Calculated properties

When Sc4Pt3Ag [R-3m] is calculated with r²SCAN, the λ at the reflectance dip is 440 nm and the dip reflectivity R$_{dip}$ is 20 %. When orthorhombic La$_4$C$_2$Br$_5$ [Immm, #71] is calculated with r²SCAN+rVV10, the λ at the reflectance dip is 650 nm and the dip reflectivity R$_{dip}$ is 24 %. We ran r²SCAN on hexagonal hafnium zirconium bismuth phosphide (HfZrBiP) [P$\bar{6}$m2, #187] and found that its λ at the reflectance dip is 460 nm and its dip reflectivity R$_{dip}$ is 44 %. We ran r²SCAN on orthorhombic intermetallic La$_2$AuZn [Pmma, #51] and found that its λ at the reflectance dip is 700 nm and its dip reflectivity R$_{dip}$ is 57 %. When tetragonal yttrium ruthenium tin boride (Y$_2$Ru$_5$SnB$_2$) [P4/mbm, #127] is calculated with r²SCAN, the λ at the reflectance dip is 530 nm and the dip reflectivity R$_{dip}$ is 38 %. We ran r²SCAN on hexagonal intermetallic Mg$_3$RhAg$_2$In$_3$ [P$\bar{6}$2m, #189] and found that its λ at the reflectance dip is 520 nm and its dip reflectivity R$_{dip}$ is 60 %. We ran r²SCAN on trigonal intermetallic Rh$_3$In$_2$Sn [P$\bar{3}$m1, #164] and found that its λ at the reflectance dip is 720 nm and its dip reflectivity R$_{dip}$ is 42 %. When Sc2AgAl2 [P4/mbm] is calculated with r²SCAN, the λ at the reflectance dip is 650 nm and the dip reflectivity R$_{dip}$ is 48 %. We ran r²SCAN on orthorhombic Hf$_2$SeS$_2$ [Immm, #71] and found that its λ at the reflectance dip is 520 nm and its dip reflectivity R$_{dip}$ is 21 %. We ran r²SCAN+rVV10 on hexagonal calcium bismuth antimonide (Ca$_3$Bi$_2$Sb) [P6$_3$/mcm, #193] and found that its λ at the reflectance dip is 550 nm and its dip reflectivity R$_{dip}$ is 34 %. We ran r²SCAN on monoclinic yttrium bismuth sulfide (Y$_5$BiS$_4$) [C2/m, #12] and found that its λ at the reflectance dip is 510 nm and its dip reflectivity R$_{dip}$ is 21 %. When tetragonal calcium zinc silicide (CaZn$_6$Si$_2$) [P4/mmm, #123] is calculated with r²SCAN, the λ at the reflectance dip is 510 nm and the dip reflectivity R$_{dip}$ is 59 %. When trigonal intermetallic Zr$_3$RuZn$_2$ [P$\bar{3}$m1, #164] is calculated with r²SCAN, the λ at the reflectance dip is 440 nm and the dip reflectivity R$_{dip}$ is 45 %. When monoclinic Y$_3$AsTe$_2$ [C2/m, #12] is calculated with r²SCAN+rVV10, the λ at the reflectance dip is 630 nm and the dip reflectivity R$_{dip}$ is 16 %. We ran r²SCAN on Cr2MnRu [Pmmm] and found that its λ at the reflectance dip is 550 nm and its dip reflectivity R$_{dip}$ is 52 %. When Mg3Pd12Zn [P4/mmm] is calculated with r²SCAN, the λ at the reflectance dip is 500 nm and the dip reflectivity R$_{dip}$ is 58 %. When orthorhombic intermetallic CaMg$_2$Zn [Cmcm, #63] is calculated with r²SCAN, the λ at the reflectance dip is 740 nm and the dip reflectivity R$_{dip}$ is 69 %. When tetragonal intermetallic ZrRhPdZn [I$\bar{4}$m2, #119] is calculated with r²SCAN, the λ at the reflectance dip is 420 nm and the dip reflectivity R$_{dip}$ is 47 %. When Y2RuRhGa [Imm2] is calculated with r²SCAN, the λ at the reflectance dip is 550 nm and the dip reflectivity R$_{dip}$ is 45 %. We ran r²SCAN on hexagonal intermetallic SrScZn$_4$ [P6/mmm, #191] and found that its λ at the reflectance dip is 560 nm and its dip reflectivity R$_{dip}$ is 45 %. We ran r²SCAN on hexagonal yttrium nickel antimonide (YNiSb) [P6$_3$/mmc, #194] and found that its λ at the reflectance dip is 410 nm and its dip reflectivity R$_{dip}$ is 31 %. We ran r²SCAN on La6ZnGa5 [Immm] and found that its λ at the reflectance dip is 630 nm and its dip reflectivity R$_{dip}$ is 58 %. When monoclinic barium gallium bismuth arsenide (Ba$_2$GaBiAs) [P2$_1$/m, #11] is calculated with r²SCAN+rVV10, the λ at the reflectance dip is 570 nm and the dip reflectivity R$_{dip}$ is 30 %. We ran r²SCAN on tetragonal intermetallic Y$_2$AgAu$_3$Al$_4$ [P$\bar{4}$m2, #115] and found that its λ at the reflectance dip is 390 nm and its dip reflectivity R$_{dip}$ is 39 %. We ran r²SCAN on hexagonal intermetallic NdCdTl [P6$_3$/mmc, #194] and found that its λ at the reflectance dip is 460 nm and its dip reflectivity R$_{dip}$ is 50 %. We ran r²SCAN on hexagonal intermetallic TbAgPb [P6$_3$mc, #186] and found that its λ at the reflectance dip is 420 nm and its dip reflectivity R$_{dip}$ is 48 %. We ran r²SCAN on tetragonal intermetallic Ti$_6$MoPd [I4/mmm, #139] and found that its λ at the reflectance dip is 400 nm and its dip reflectivity R$_{dip}$ is 52 %. We ran r²SCAN+rVV10 on SrPdSb [P-6m2] and found that its λ at the reflectance dip is 740 nm and its dip reflectivity R$_{dip}$ is 17 %. We ran r²SCAN on orthorhombic intermetallic Y$_2$Ni$_2$Cu [Immm, #71] and found that its λ at the reflectance dip is 660 nm and its dip reflectivity R$_{dip}$ is 53 %. When tetragonal intermetallic Mg$_2$Ni$_2$Zn [P4/mbm, #127] is calculated with r²SCAN, the λ at the reflectance dip is 440 nm and the dip reflectivity R$_{dip}$ is 48 %. We ran r²SCAN on CaNiIn [Pnma] and found that its λ at the reflectance dip is 610 nm and its dip reflectivity R$_{dip}$ is 55 %. When orthorhombic intermetallic MgAg$_3$Zn$_2$ [Cmmm, #65] is calculated with r²SCAN, the λ at the reflectance dip is 460 nm and the dip reflectivity R$_{dip}$ is 60 %.